Simulation summary

HSE06 predicts that Hf2MoSi2 (P4/mbm) has a formation energy from the elements of -0.84 eV atom⁻¹.